{"formula": "Y4Ag3Ga", "sg": "R-3m", "xc": "r²SCAN", "L* value": 72, "a* value": 1, "b* value": 4, "chroma C*": 4}
{"formula": "V7Sb3O24", "sg": "P1", "xc": "r2SCAN+U", "shear modulus [GPa]": 28.8, "Young's modulus (Y) [GPa]": 67.2, "lateral contraction ratio ν": 0.17, "crystallographic density Dx [g/cm^3]": 3.44, "B [GPa]": 33.6, "elastic anisotropy index Aᵁ": 0.63}
{"formula": "Y4BCl5", "sg": "C2/m", "xc": "r2SCAN+rVV10", "daylight transmission at 10 nm thickness [%]": 55, "spectral width of the indefinite-permittivity range [eV]": 0.67, "mean imaginary part of the interband dielectric function from 800 to 2500 nm": 1.8}
{"formula": "Cs3KAu3", "sg": "C2/m", "xc": "r²SCAN", "principal component of the electric field gradient at the potassium site [×10²¹ V/m²]": 1.35, "η of the EFG at K": 0.30, "magnitude of the K quadrupole coupling constant [MHz]": 1.98, "highest zero-field quadrupole resonance frequency of the K nuclei [MHz]": 1.00}
{"formula": "Mo2WSe4S2", "sg": "P3m1", "xc": "r2SCAN+rVV10", "number of electrons in occupied 3p states per S atom": 4.3, "S 3p-band center vs. VBM (occupied states) [eV]": -4.24}
{"formula": "hexagonal ReB2", "sg": "P63/mmc", "xc": "r²SCAN", "imaginary part of the dielectric constant due to interband transitions at 3 eV": 15, "imaginary part of the dielectric constant due to interband transitions at 5 eV": 15}
{"formula": "Cu5HfSc4", "sg": "P4/mmm", "xc": "r²SCAN", "L* value": 69, "a* value": 3, "b* value": 12, "chroma C*": 13}
{"formula": "HgIBr", "sg": "Cmc21", "xc": "r2SCAN+rVV10", "mean Bader atomic volume of mercury [Å^3]": 24.9, "mean Bader atomic volume of iodine [Å^3]": 43.9, "mean Bader atomic volume of bromine [Å^3]": 37.4}
{"formula": "Sn5Ga2Ba5", "sg": "C2/m", "xc": "r²SCAN", "D(EF) [per eV per atom]": 0.37}
{"formula": "Rh4LaB", "sg": "P6/mmm", "xc": "r²SCAN", "plasma energy ħω_p [eV]": 3.87, "√⟨v_F²⟩ [×10⁵ m/s]": 3.03, "resistivity–mean free path product (ρλ) [×10⁻¹⁶ Ω m²]": 10.8, "lowest plasma frequency ωp [eV]": 3.23, "maximum plasma energy ħω_p [eV]": 4.91, "electrical resistivity times electron mean free path (ρ·λ) for transport along the best axis [×10⁻¹⁶ Ω m²]": 7.17}
{"formula": "TlLi2KF6", "sg": "R3", "xc": "r²SCAN", "Li–F nearest-neighbor distance [Å]": 1.89, "Tl–F nearest-neighbor distance [Å]": 2.16, "K–F nearest-neighbor distance [Å]": 2.54}
{"formula": "Th2InRb3Te6", "sg": "C2/m", "xc": "r2SCAN+rVV10", "mean atoms-in-molecules (AIM) charge on Rb [e]": 0.78, "mean atoms-in-molecules (AIM) charge on In [e]": 0.52, "mean atoms-in-molecules (AIM) charge on Th [e]": 2.03, "mean atoms-in-molecules (AIM) charge on Te [e]": -1.16}